Q: What does DFT-PBEsol give for B1 PbTe?
A: The bulk modulus is 45 GPa.
Experimentally, it has a bulk modulus of 39.8 GPa.